DFT (r2SCAN) run on MoO₂I₂ [C2/c, monoclinic], pressure: 6 GPa finished: N(E) within ~0.2 eV of EF = 0.121 states/eV per atom
DFT (PBEsol) run on TaRuSb [F-43m] finished: theoretical band gap = 0.62 eV
HSEsol run on Mn₂Co₄In₃Ga₃ [I4/mmm, tetragonal] (remark: doubtful) finished: volume per atom = 14.9 Å³/atom
PBEsol+DMFT run on rutile VO2 [P42/mnm] finished: largest persistent d-electron local moment in the paramagnet = 0.650 μB, largest instantaneous d-shell magnetic moment = 1.575 μB, quasiparticle mass enhancement 1/Z = 2.022
hybrid DFT (HSE06) run on W₂TiCuAl₈ [P312, trigonal] finished: N(E) within ~0.4 eV of EF = 0.405 states/eV per atom
DFT (PBEsol) run on In₃GaPSb₃ [R3m, rhombohedral] finished: bulk modulus = 49 GPa
TM run on Mg₄CuZn [I422, tetragonal] finished: volume per atom = 18.1 Å³/atom
DFT (PBEsol) run on YNi₂Zn [P6₃/mmc, hexagonal] finished: theoretical band gap = 0.00 eV
DFT-LDA run on γ-MoC, ε_biax = +1% in the (0001) plane finished: minimum optical phonon frequency ω_min at the Γ point (imaginary modes negative) = 551.8 cm-1
hybrid DFT (HSE06) run on FeRhPt₄ [Amm2, orthorhombic] finished: N(E) within ~0.2 eV of EF = 0.359 states/eV per atom, DOS spin polarization near EF = -37.85 %, maximum local spin moment = 3.727 μB
hybrid DFT (HSE06) run on NiPtF₆ [R3̄, rhombohedral], ε_biax = -1.5% in the (101̄0) plane finished: c-axis lattice parameter = 13.41 angstrom, ρ = 6.188 g/cm^3, ⟨dNN⟩ = 1.939 angstrom, shortest center-to-vertex distance in the Pt coordination polyhedron = 1.930 angstrom, d_max from Pt to its first coordination shell = 1.932 angstrom, lattice strain Δd/d0 of the (101̄0) planes = 1.322 % [observed: unstrained NiPtF6 (LiSbF6 type, R-3): a = 4.94, c = 13.69 Å (powder), density 6.35 g/cm³ (powder)]
MACE-MPA-0+D3(BJ) (machine-learned potential) run on InSiTe₃ [P3̄1m, trigonal], ε_biax = +2.4% in the (0001) plane (remark: without LO-TO splitting) finished: highest phonon wavenumber at q = 0 (without LO–TO splitting) = 486 cm-1
HSE06+D3(BJ) run on TaWNb2S8 [P3m1] finished: theoretical band gap = 0.00 eV
MACE-MPA-0 (machine-learned potential) run on HfCrSi₂C₄ [P3m1, trigonal] finished: minimum optical phonon frequency ω_min at the Γ point (imaginary modes negative) = 55.82 cm-1
DFT (r2SCAN) run on CaN₂ [I4/mmm, tetragonal] finished: Debye temperature (elastic) = 555.6 K
MACE-MPA-0 (machine-learned potential) run on ZnInAsSe [R3m, rhombohedral], ε_biax = -0.5% in the (0001) plane finished: strain energy Es = 0.453 meV/atom, half-trace of the in-plane stress tensor (compression negative) = -0.544 GPa
hybrid DFT (HSE06) run on Au₂CdSnTe₄ [I4̄2m, tetragonal] finished: N(E) within ~0.2 eV of EF = 0.019 states/eV per atom
PET-OMat-S (machine-learned potential) run on GaAlB₂N₄ [Pm, monoclinic], under biaxial strain of +3% in the (010) plane, other dimensions fixed finished: strain energy Es = 29.79 meV/atom, half-trace of the in-plane stress tensor (compression negative) = 17.86 GPa
SCAN+rVV10 run on ZrAuCd₄ [P6/mmm, hexagonal] finished: volume per atom = 19.8 Å³/atom
revM11 run on Cs₃RbAu₂As₂ [Pm, monoclinic] finished: theoretical band gap = 5.38 eV
hybrid DFT (HSE06) run on Sn3Si5 [R3m], at 2 GPa finished: theoretical Eg (direct) = 0.638 eV
SevenNet-l3i5 (machine-learned potential) run on Al₃GaC₂O₂ [Fmm2, orthorhombic] finished: G_Hill = 72.39 GPa, Young's modulus (Voigt–Reuss–Hill average) = 188.9 GPa, Γ-point frequency of the computational cell's topmost phonon branch = 785.2 cm-1, enthalpy of mixing ΔH_mix from the P4̄m2 end members Al₂CO and Ga₂CO = -20.36 meV/atom, VRH Poisson's ratio = 0.305, longitudinal sound velocity vl (polycrystalline) = 8.404 km s⁻¹
PET-OMAD-S (machine-learned potential) run on ScHf₅ [P6̄2m, hexagonal] finished: volume per atom = 21.8 Å³/atom
DFT (r2SCAN) run on orthorhombic LaYO3 [Pnma] finished: d_max from La to its first coordination shell = 2.791 angstrom